Calculated properties

According to DFT (PBE), substitutional manganese on the silver site (MnAg) in delafossite AgRhO2 (14.3% Mn substitution) has a net spin moment of the cell of 4.017 μB and a largest spin moment on one atom of 3.898 μB.